Simulation summary

When Ta2Ru (Fmmm) is calculated with DFT-LDA, the density of states within about 0.4 eV of the Fermi level is 0.822 states/eV per atom.
When BaMgSb (I4/mmm) is calculated with GGA-PBEsol, the volume is 31.6 Å³ per atom.